Q: What does PBEsol give for Cl6GaLiPd (space group P-31c, no. 163)?
A: The N(E) within ~0.4 eV of EF is 0.483 states/eV per atom.

Task: estimate the PBEsol result for a Ga substitutional on Si (3-fold site) in CGeSi2 (space group P3m1, no. 156) (1/18 substitution).
Answer: N(E) within ~0.4 eV of EF 0.195 states/eV per atom

Q: What does PBE give for Mn substituting for Ni in Ni2SbTe2 (space group P63/mmc) (25% Mn)?
A: The N(E) within ~0.4 eV of EF is 0.588 states/eV per atom, the spin polarization around the Fermi energy is -6.87 %, the net μ_spin per cell is 3.086 Bohr magnetons and the largest on-site spin moment is 3.011 Bohr magnetons.

Q: What does PBEsol give for Ga substituting for Si (next to 2 Ge, 1 Ni and 5 Pt) in Pt3NiGeSi3 (space group Pm) (1 in 12)?
A: The N(E) within ~0.4 eV of EF is 0.264 states/eV per atom.

Q: What does revPBE give for a neutral Sc-on-Ru antisite in ScRu (space group R-3m) (under +2% of biaxial strain in the (111) plane, 32-atom cell)?
A: The N(E) within ~0.4 eV of EF is 0.671 states/eV per atom.

Q: What does PBE give for a neutral Pt vacancy defect in InLaPt4 (space group F-43m, no. 216) (24-atom supercell)?
A: The N(E) within ~0.4 eV of EF is 0.444 states/eV per atom.

Q: What does rev-vdW-DF2 give for a neutral Mo vacancy defect (site 1 of 3) in Mo3NbS7Se (space group P3m1, no. 156) (36-atom supercell)?
A: The N(E) within ~0.4 eV of EF is 0.372 states/eV per atom.

Task: estimate the PBEsol result for a F substitutional on C (next to 4 Mo and 2 W) in CMoW (space group Pnc2, no. 30) (25% F doping).
Answer: N(E) within ~0.4 eV of EF 0.631 states/eV per atom

Task: estimate the r²SCAN result for a Mo substitutional on Ta in C3NbTaTi (space group P3m1, no. 156) (1/4 substitution).
Answer: N(E) within ~0.4 eV of EF 0.334 states/eV per atom

Q: What does PBEsol give for an atomically thin sheet of ordered W0.5Mo0.5Te2 (remark: doubtful: the average over energy may be far from the value at the Fermi level itself, and can even change the other way)?
A: The N(E) within ~0.4 eV of EF is 0.262 states/eV per atom.

Task: estimate the PBE result for a Sb substitutional on S (site 4 of 4) in MoNbS8W2 (space group P-6m2, no. 187) (12.5% Sb doping) (remark: doubtful).
Answer: N(E) within ~0.4 eV of EF 0.121 states/eV per atom

Task: estimate the LAK result for a neutral N vacancy defect in CN2Ti3 (space group P-3m1, no. 164) (24-atom supercell).
Answer: N(E) within ~0.4 eV of EF 0.359 states/eV per atom